Computed values

crystal; system; method; remark; base-10 logarithm of the uptake rate on Mo(110) relative to Si3N4 at 150 °C; base-10 logarithm of the uptake rate on Mo(110) relative to Si3N4 at 250 °C; base-10 logarithm of the uptake rate on Mo(110) relative to Si3N4 at 350 °C
adsorbate-free Mo(110) against non-crystalline Si3N4 with 4.3 NH2 and 4.3 NH per square nanometre; initial uptake of bis(tert-butylimido)bis(dimethylamido)molybdenum with no inhibitor, 10 Pa precursor partial pressure; transition-state theory on optB88-vdW//r2SCAN+rVV10 (no better than guessing on published processes); "r2SCAN+rVV10 missed its lab check on sticking probabilities; first steps on ideal surfaces, not a film's selectivity; one patch of a glass that a learned potential made; the slab has a lower form; this approach missed its lab check on selectivity; uptake on Mo(110) may be too high"; 2.8; 4.0; 4.8